{"compound": "BaOsF6", "space_group": "R-3m", "system": "at 2.5 GPa", "method": "DFT-HSE06", "theoretical VBM–CBM gap [eV]": 2.16}